DFT results

GGA-PBE gives Y₂Pd₂Pb (P4/mbm) a density ρ of 8.68 g/cm³, an energy relative to the most stable decomposition products of -39 meV atom⁻¹, a cohesive energy (E_coh) of 4.59 eV atom⁻¹ and a density of states at the Fermi energy of 0.57 per eV per atom.
r²SCAN+rVV10 predicts that caesium calcium chloride (R-3c) has a theoretical minimum direct energy gap of 6.12 eV.
r²SCAN predicts that Mg9Mn3N8 (R-3) has a formation energy per atom of -0.79 eV atom⁻¹.
r²SCAN+rVV10 gives Bi₂HfO₄Se (P4/nbm) a theoretical band gap of 1.30 eV.